[r2SCAN] Ru [Fm-3m], Be solute atom at an Ru lattice site, coherent TB on (111),: net atomic charge of Be from Bader analysis, site nearest the fault plane = 1.40 e, nearest-neighbor distance of Be on the site nearest the fault plane = 2.649 Å, net atomic charge of Be from Bader analysis, far from the fault = 1.32 e, d_NN(Be) far from the fault = 2.674 Å, V_rel (far from the fault) = -2.8 Å³
[r2SCAN] wurtzite BeO, Vac_Be–Vac_O, charge -2 (remark: leaves out electrons in basins with no nucleus): partial charge q from Bader analysis of one Be atom 1.9 Å away from the defect center, the lower in signed value of 2 types there = 1.35 e, mean Bader charge on the 2 Be atoms in the higher-valued of 2 groups at 1.9 Å from the defect centre = 1.52 e, mean Bader charge on 3 O atoms at 2.2 Å from the defect centre = -1.69 e, mean Bader charge on 6 Be atoms at 2.8 Å from the defect centre = 1.72 e, mean Bader charge on 3 Be atoms at 3.3 Å from the defect centre = 1.72 e, net atomic charge from Bader analysis for one Be atom 3.5 Å from the center of the defect = 1.72 e